DFT results

Q: What does r2SCAN+rVV10 give for an antimony-on-manganese substitution in manganese sulfide (R$\bar{3}$m) (1 out of 14) (remark: doubtful: it includes the strain energy of another functional's geometry)?
A: The energy of substitution is 3.77 eV.

Q: What does PW91 give for a carbon-on-nitrogen substitution (next to 3 Si) in ordered Ge$_{1.5}$Si$_{1.5}$N$_{4}$ (R3) (1 out of 16) (remark: doubtful: it includes the strain energy of another functional's geometry)?
A: The energy of substitution is 2.83 eV.

Task: estimate the GGA-PBEsol result for an aluminum-on-silicon substitution in Ge$_{2}$SiN$_{4}$ (Imma) (1 out of 4).
Answer: energy of substitution 1.23 eV

Task: estimate the GGA-PBE result for a silicon-on-arsenic substitution (site 2 of 5) in In$_{4}$Ga$_{2}$PAs$_{5}$ (P3m1) (1 out of 15) (remark: doubtful: it includes the strain energy of another functional's geometry).
Answer: energy of substitution 1.42 eV

Q: What does MACE-MPA-0 (machine-learned potential) give for an antimony-on-tungsten substitution in NbWSe$_{2}$Te$_{2}$ (P$\bar{6}$m2) (1 out of 4) (remark: doubtful: it includes the strain energy of another functional's geometry)?
A: The energy of substitution is 2.32 eV.

Q: What does MACE-MPA-0 (machine-learned potential) give for a sodium-on-potassium substitution in γ-potassium nitrate (1 out of 7)?
A: The energy of substitution is 0.56 eV.

Q: What does PET-OMat-S (machine-learned potential) give for Ge substituting for Si (site 1 of 3) in HfTi3Si8 (C222) (1 in 16)?
A: The energy of substitution is 0.27 eV.

Task: estimate the r2SCAN+SOC result for an indium-on-silicon substitution in alpha-ThSi2-type lanthanum disilicide (I4$_{1}$/amd) (1 out of 20) (remark: doubtful: it includes the strain energy of another functional's geometry).
Answer: energy of substitution 0.43 eV

Task: estimate the MACE-MPA-0 (machine-learned potential) result for an indium-on-silicon substitution in zinc-blende Si$_{0.5}$Ge$_{0.5}$ (1 out of 27).
Answer: energy of substitution 0.80 eV

Task: estimate the SevenNet-0 (machine-learned potential) result for Te substituting for Sb (site 1 of 2) in In3PSb2 (P3m1) (1 in 8).
Answer: energy of substitution -0.47 eV

Q: What does GGA-PBE give for a selenium-on-phosphorus substitution in Al$_{2}$NP (P3m1) (1 out of 9) (remark: doubtful: it includes the strain energy of another functional's geometry)?
A: The energy of substitution is 0.26 eV.

Q: What does r2SCAN+rVV10 give for a fluorine-on-oxygen substitution in antiperovskite lithium oxychloride (1 out of 8) (remark: doubtful: it includes the strain energy of another functional's geometry)?
A: The energy of substitution is 2.38 eV.

Q: What does GGA-PBEsol give for a phosphorus-on-silicon substitution (site 4 of 9) in ordered Ge$_{0.5}$Si$_{4.5}$C$_{2}$ (Cm) (1 out of 18) (remark: doubtful: it relaxed to a cell whose proportions differ from the given one's by over 8%)?
A: The energy of substitution is -0.01 eV.

Task: estimate the PET-OMAD-S (machine-learned potential) result for a bismuth-on-tellurium substitution (next to 3 Re) in ReMoS$_{2}$Te$_{2}$ (P3m1) (1 out of 8) (remark: doubtful: it includes the strain energy of another functional's geometry).
Answer: energy of substitution -0.07 eV

Task: estimate the GGA-PBEsol result for As substituting for P in NbPO5 (P4/nmm) (1 in 4) (remark: doubtful).
Answer: energy of substitution 4.28 eV

Q: What does vdW-DF-C09 give for a zinc-on-aluminum substitution (site 2 of 3) in Ga$_{2}$Al$_{3}$P$_{4}$As (Cm) (1 out of 9) (remark: doubtful: it includes the strain energy of another functional's geometry)?
A: The energy of substitution is 1.42 eV.

Q: What does MACE-MPA-0 (machine-learned potential) give for a phosphorus-on-sulfur substitution (next to 2 Zr) in calcium zirconium sulfide (Pnma) (1 out of 24)?
A: The energy of substitution is 1.97 eV.

Task: estimate the SevenNet-l3i5 (machine-learned potential) result for Ti substituting for Sc in ScAlO3 (R32) (1 in 8).
Answer: energy of substitution 1.60 eV

Task: estimate the r²SCAN result for N substituting for O (next to 4 Ge) in SnGeO2 (P4/nmm) (1 in 16) (remark: doubtful: it includes the strain energy of another functional's geometry).
Answer: energy of substitution 3.21 eV

Task: estimate the GGA-PBE result for P substituting for C in Ti2CN (R-3m) (1 in 7) (remark: doubtful: it includes the strain energy of another functional's geometry).
Answer: energy of substitution 1.70 eV

Q: What does GGA-PBE give for a chlorine-on-tellurium substitution (site 3 of 6) in BiSb$_{3}$Te$_{6}$ (P1) (1 out of 18) (remark: doubtful: it includes the strain energy of another functional's geometry)?
A: The energy of substitution is -0.46 eV.

Task: estimate the MACE-MPA-0 (machine-learned potential) result for Sn substituting for Hf in HfO2 (P42/nmc) (1 in 8).
Answer: energy of substitution 6.25 eV

Task: estimate the PET-OMat-S (machine-learned potential) result for a silicon-on-indium substitution in corundum-type indium oxide (R$\bar{3}$c) (1 out of 12).
Answer: energy of substitution -1.14 eV

Task: estimate the GGA-PBE result for a manganese-on-tungsten substitution (site 1 of 2) in ordered W$_{0.75}$Mo$_{0.25}$Si$_{2}$ (P2/m) (1 out of 6) (remark: doubtful: it includes the strain energy of another functional's geometry).
Answer: energy of substitution 0.49 eV